Calculated properties

LDA predicts that the C$_\text{O}$ defect (site 1 of 4) in grossite monocalcium dialuminate (1 in 28) has a total magnetic moment per cell of 2 μ_B and a max. atomic spin moment m$_s$ of 1.552 μ_B.